Calculated properties

We ran PBEsol on HfO2: the (−111) surface of monoclinic HfO2 with 2 F, 2 N, 1 O and 1 H added, structure 0f2a58 and found that its relative energy (starting structure = 0) is -8.37 eV. We ran PBEsol on Si: silicon with 1 B and 1 C added, in charge state +1, structure c79efa and found that its relative energy (starting structure = 0) is -2.37 eV. When Al2O3: α-Al2O3 with 1 Al and 1 H added, in charge state +2, structure 061ae0 is calculated with PBEsol, the relative energy (starting structure = 0) is 0.38 eV. When SiO2: α-quartz with 1 B and 2 N added, and 1 O and 1 Si removed, structure 6e5a2a is calculated with PBEsol, the relative energy (starting structure = 0) is -1.68 eV.